[LDA] BiIn (No. 194): bulk modulus = 53 GPa